Calculated properties

According to PBEsol, wurtzite ZnSe [P6₃mc, #186] (uniaxially strained by +1% along [112̄0]) (remark: doubtful) has a static dielectric constant of 10.0. Measurements on unstrained ZnSe (F-43m) find a static permittivity of 9.2 (300 K).

According to r2SCAN, CsBrF₂ [R3̄m, #166] (ε_biax = -1.5% in the (0001) plane) has an energy relative to the unstrained cell of 1.042 meV/atom and a mean in-plane stress, positive in tension of -0.482 GPa.

According to r²SCAN+SOC, Rb₂PdF₅ [P4/mmm, #123] (ε_biax = -1.2% in the (100) plane) has a density of states within about 0.2 eV of the Fermi level of 0.064 states/eV per atom, an energy relative to the unstrained cell of 1.532 meV/atom and a mean in-plane stress, positive in tension of -1.093 GPa.

At the WC level, Ru₂PtAl₃ [P4/mmm, #123] shows a density of states within about 0.2 eV of the Fermi level of 0.483 states/eV per atom.

At the LDA level, MgZn₃Se₃Te [P3m1, #156] shows a hole mass (harmonic mean over directions) of 0.234 m_e.

According to HSE12s, VPd₂ [Immm, #71] (uniaxially strained by -0.8% along [001]) has a density of states within about 0.2 eV of the Fermi level of 0.620 states/eV per atom, a mean Fermi velocity of 5.434 10⁵ m/s, an energy relative to the unstrained cell of 0.249 meV/atom and a uniaxial stress, positive in tension of -0.990 GPa.

At the r2SCAN level, MgCdTe2 [P-4m2] shows a calculated band gap of 2.00 eV.

At the vdW-DF-cx level, W₂TiMoSe₈ [P3m1, #156] shows a calculated band gap of 0.00 eV.

At the HISS+SOC level, ZrTa₂MoB₄ [Pmm2, #25] shows a calculated band gap of 0.00 eV.

According to r2SCAN, Cd₃Sc₃As₃Se₂S [Cm, #8] (remark: doubtful) has a hole mass (harmonic mean over directions) of 1.729 m_e.

At the r2SCAN level, LaHfNbO₆ [P3̄1c, #163] (ε_biax = +0.5% in the (0001) plane) shows a volume of 14.4 Å³/atom.

At the r2SCAN level, OsPt₂ [P3̄m1, #164] (remark: without LO-TO splitting) shows a highest zone-center phonon frequency of 175 cm-1.

According to HSE06, Sc₃InS₆ [R3, #146] has a formation energy of -1.73 eV/atom.

At the PET-OMat-S (machine-learned potential) level, W₃Ag [Immm, #71] shows a shear modulus (Hill average) of 74.25 GPa, a Young's modulus (Hill average) of 201.2 GPa, a Poisson's ratio (Hill average) of 0.355, a longitudinal speed of sound in a polycrystal of 4.456 km/s, a transverse speed of sound in a polycrystal of 2.114 km/s and an elastic Debye temperature of 278.3 K.

According to M08-HX, Zn₅NiO₆ [C2/m, #12] has a calculated band gap of 6.79 eV.

At the r2SCAN level, Ba₂SrPbPt₂O₆ [Cm, #8] (ε_biax = +1.6% in the (010) plane) shows a lowest optical phonon at the zone centre (negative if imaginary) of 29.27 cm⁻¹.

At the PBEsol level, Si₂O₃ [P2₁/c, #14] (remark: without LO-TO splitting) shows a highest zone-center phonon frequency of 953 cm-1.

At the r2SCAN level, Sr₂Bi₂O₂S₃ [C2/m, #12] shows a static dielectric constant of 50.1.

According to SevenNet-0+D3(BJ) (machine-learned potential), Ag₄HfTe₃S [Cm, #8] has a lowest optical phonon at the zone centre (negative if imaginary) of 12.84 cm⁻¹.

According to HSE06, LaY2Fe3Si6 [C2/m] has a density of states within about 0.4 eV of the Fermi level of 0.530 states/eV per atom, a highest zone-centre vibration of the computed cell of 411.1 cm⁻¹ and an energy of mixing from LaFeSi2 and YFeSi2 in the R-3m structure of 12.66 meV/atom.

At the r2SCAN level, KSc₂NbO₆ [C2/m, #12] shows a mean distance from the Sc site to its first shell of neighbours of 2.270 Å.

According to SG4, HfTaWMo [Cmm2] has a density of states within about 0.2 eV of the Fermi level of 0.994 states/eV per atom, a mean Fermi velocity of 4.377 10⁵ m/s, a Drude plasma energy (mean over directions) of 6.761 eV and a resistivity times mean free path, ρλ (mean over directions) of 6.653 10⁻¹⁶ Ω m².

At the MACE-MPA-0 (machine-learned potential) level, Mg3ScGaO6 [R3m] shows a bulk modulus of 141 GPa.

According to r2SCAN, MgOsO₄ [P2/c, #13] has a calculated band gap of 0.00 eV.